SCAN+rVV10 gives Al8Sn [I4/mmm] a calculated E_g of 0.00 eV.
WC gives Cd2Zn2S3Se [R3m] a calculated E_g of 1.20 eV.
r²SCAN+rVV10 predicts that W2TiMoTe8 [P3m1] (-0.8% uniaxial strain along [1-100]) has a calculated E_g of 0.00 eV.
vdW-DF2 gives CoAsO4 [P2/m] a calculated E_g of 1.00 eV.